Calculated properties

| compound | symmetry | case | method | surface energy γ [J m-2] |
|---|---|---|---|---|
| rhombohedral ThNF | R-3m | (0001) surface | r²SCAN+rVV10 | 0.61 |